Task: estimate the r2SCAN result for a pair made of the oxygen self-interstitial and the hydrogen interstitial in c-In₂O₃ (total spin moment of 1 μB in the +2 charge state and 0 μB in the +1 charge state, with a metastable structure in the +1 charge state) (remark: the pair isn't bound at some charges; from an extrapolated curve; such barriers missed their lab check, and real ones can be far lower).
Answer: classical capture barrier from the configuration-coordinate curves (electron capture at charge +2) 0.07 eV and Marcus capture barrier (electron capture at charge +2) 0.16 eV

Q: What does one-shot HSE06 on r²SCAN+rVV10 orbitals and geometries give for a free-standing (111) slab of polar orthorhombic (Pca21) HfO₂ with 6 cation layers (polar axis c, OH⁻ and H⁺ added on the positive and negative faces (1 × each), co-doped 2 Y for Hf and 1 O vacancy per 45 Å² cell, dopants in the positive face's top cation layer) (remark: not checked against measurements; includes a lasting rearrangement of the host; sensitive to the arrangement of H; the k-mesh can miss a band edge)?
A: The ionisation energy (polarization's positive face) is 6.69 eV, the ionisation energy (polarization's negative face) is 7.05 eV, the electron affinity (polarization's positive face) is 0.89 eV, the electron affinity (polarization's negative face) is 1.25 eV and the theoretical band gap (counting any surface states) is 5.8 eV.

Task: estimate the PBE0-D3(BJ)/SMD//B3LYP-D4 result for the aqueous cleavage of the Si-Si bond of SiHF2-SiH3 (a cluster model of silicon) by NH2O⁻ (3 further explicit waters, etchant at 1 mol/L, associative path) (remark: this method missed its lab check; the change with temperature is unreliable).
Answer: log10 of the Eyring rate per bond in s⁻¹ (80 °C, 1 mol/L of etchant) 5.2

Task: estimate the HSE06 result for a pair made of a nitrogen antisite on the boron site and a boron antisite on the nitrogen site in h-BN (P6₃/mmc, #194) (at the measured lattice, charge -1, spin 1/2, about C1 symmetry, nucleus: B with 2 N at 1.44 to 1.49 Å and 1 B at 1.60 Å, with the most spin) (remark: this charge is never the stable one; in a test radical the isotropic part was over 25% off the all-electron value).
Answer: isotropic ¹¹B hyperfine coupling a 1.15 MHz and axial ¹¹B hyperfine coupling b (A∥ = a + 2b) 19.3 MHz

Q: What does r2SCAN give for an O atom (bonded to 3 Ga; 3.12 Å from the defect) at an O vacancy (charge +2; the missing O was bonded to 2 Ga and 2 Zn; nearest metals Ga at 1.7 Å, Zn at 2.1 Å, Ga at 2.5 Å, Zn at 2.7 Å and Ga at 3.1 Å) in amorphous InGaZnO4 of low density (4.75 g/cm³) (remark: not checked against measurements; a learned potential made the glass; includes a lasting rearrangement of the glass; without the cell's charged background, about 0.2 eV higher per unit of positive charge; with the core hole its sign may differ)?
A: The initial-state O 1s binding-energy shift (relative to its element's mean in the defect-free film) is 0.66 eV and the initial-state O 1s binding-energy shift (relative to the same atom without the defect) is 0.31 eV.

Task: estimate the G0W0@ωB97X-D3(BJ)//ωB97X-D3(BJ) result for gaseous La(NH2)(NMe2)2 (name: amidobis(dimethylamido)lanthanum) (remark: not checked against measurements).
Answer: binding energy of occupied level 7 (counted from the highest, with levels of like energy grouped) 13.4 eV, binding energy of occupied level 8 (counted from the highest, with levels of like energy grouped) 14.6 eV, binding energy of occupied level 9 (counted from the highest, with levels of like energy grouped) 14.8 eV, binding energy of occupied level 10 (counted from the highest, with levels of like energy grouped) 14.9 eV, binding energy of occupied level 11 (counted from the highest, with levels of like energy grouped) 15.2 eV and binding energy of occupied level 12 (counted from the highest, with levels of like energy grouped) 19.2 eV

Q: What does HSE06 on r²SCAN geometries give for an O atom (bonded to 2 In, 1 Ga and 1 Zn; 3.81 Å from the defect) at interstitial H (charge -1; as a hydroxyl; nearest metals Ga at 2.4 Å, In at 2.5 Å, In at 2.6 Å, Ga at 2.9 Å and In at 3.1 Å) in a-In–Ga–Zn–O with cation ratio In:Ga:Zn = 3:1:1 (remark: such values missed their lab check; a learned potential made the glass; it may ionize in a larger cell; metals trap two of the electrons, and in HSE06 such forms are almost never as stable as charge +1; includes a lasting rearrangement of the glass)?
A: The quadrupole coupling C_Q of ¹⁷O is -2.25 MHz.

Task: estimate the HSE06 result for a pair made of a manganese-on-gallium substitution and a magnesium-on-gallium substitution in GaN (charge -1, spin 2, about Cs symmetry, nucleus: N with 1 Mn at 1.89 Å, 2 Ga at 1.92 Å and 1 Mg at 2.09 Å, 1.89 Å from the atom with the most spin).
Answer: net p spin on the atom (in its PAW sphere) -0.076 electrons